DFT results

We ran DFT (r2SCAN) on monoclinic TiMoSi4 (#11) and found that its density ρ is 4.976 g/cm3, its mean NN distance is 2.472 Å, its lattice parameter a is 7.007 Å, its unit-cell edge length b is 3.523 Å, its c-axis length is 7.133 Å and its angle between the a and c axes of the conventional cell is 103.8 deg.